Computed values

[r²SCAN+rVV10] CsNa2InBr6 in R3: occupied Br 4p band centre relative to the VBM = -1.05 eV
[r²SCAN+U] NaUICl4 in C2/m: occupied Cl 3p band centre relative to the VBM = -2.38 eV
[r²SCAN+rVV10] KLaNb6Cl18 in R3: occupied Nb 4d band centre relative to the VBM = -3.20 eV, chlorine 3p occupation number per atom = 5.3, occupied Cl 3p band centre relative to the VBM = -4.37 eV
[r²SCAN] BaYCuS3 in Cmcm: occupied S 3p band centre relative to the VBM = -2.82 eV